| compound | system | functional | surface energy [J/m²] |
|---|---|---|---|
| D023 ZrAl3 | (100) surface plane, 10.0 Å film | DFT-PBEsol | 1.9 |